DFT results

Task: estimate the PBEsol (partly with r2SCAN force constants) + T-matrix and Boltzmann transport result for Sn at the Ga position in gallium monophosphide (charge +1, no free-carrier scattering, 1e20 defects/cm³) (remark: the same calculation in r2SCAN missed its lab check on dopants that give free carriers; the defect's scattering is probably a little low).
Answer: lattice thermal conductivity at 300 K with a boundary scattering length of 20 nm 6.98 W/(m·K), lattice thermal conductivity at 300 K with a boundary scattering length of 100 nm 16.0 W/(m·K) and lattice thermal conductivity at 300 K with a boundary scattering length of 1000 nm 33.2 W/(m·K)